{"compound": "Ta2Ni3", "space_group": "P4/nmm", "system": "Hf substituting for Ta (10-fold site), 1 in 16", "method": "HSE06", "substitution energy E_sub [eV]": -0.41}
{"compound": "Co3Sn4", "space_group": "R-3m", "method": "r2SCAN", "ΔE_f [eV per atom]": 0.14}